First-principles data

Ba₂Ni₃Sb₂O₂ (space group I4/mmm) by rMS-RPBEl (remark: doubtful: it includes the strain energy of another functional's geometry) → ΔEf -1.00 eV atom⁻¹